{"formula": "Ba3Ag2O2", "sg": "Pnma", "xc": "r2SCAN+rVV10", "enthalpy of formation [eV/atom]": -1.50}